Simulation summary

| Formula | System | Theory | Remark | Harmonic vibrational frequency of the O-H stretch [1/cm] | Oxygen–hydrogen bond length [Å] | net atomic charge of H from Bader analysis [e] |
|---|---|---|---|---|---|---|
| H interstitial in amorphous In-Ti-O (In:Ti = 5:1) | charge +1 (hydroxyl), O–In bond lengths 2.21 and 2.25 Å, H to next O 1.96 Å | r²SCAN | a learned potential made the glass; this method's wavenumbers just missed their lab check | 3534 | 0.975 | 0.57 |